Simulation summary

According to r²SCAN, Sc3AlGe [Pm-3m] has a volume of 25.1 Å^3/atom.
At the Stillinger-Weber (force field) level, HgZn3S4 [P3m1] (-1.5% biaxial strain in the (0001) plane) shows a volume of 20.8 Å^3/atom.